DFT results

PBEsol on HSE06 geometries gives a potassium-for-zinc substitution in zincite (zinc monoxide) (charge 0, spin 1/2, about Cs symmetry, nucleus: K with 5 O at 2.39 to 3.16 Å, part of the defect, 2.39 Å from the atom with the most spin) (remark: another electronic state than HSE06's) an e²qQ/h of ³⁹K of -0.34 MHz and a ∫(ρ↑ − ρ↓) dV over the atom's Voronoi cell of 0.011 electrons. r²SCAN on HSE06 geometries gives a carbon-for-oxygen substitution complexed with the potassium interstitial in low quartz (silicon(IV) oxide) (charge 0, spin 1/2, about C1 symmetry, nucleus: K with 8 O at 2.48 to 3.01 Å, part of the defect, 4.96 Å from the atom with the most spin) (remark: the sign means little, as η is near 1) an e²qQ/h of ³⁹K of 4.43 MHz.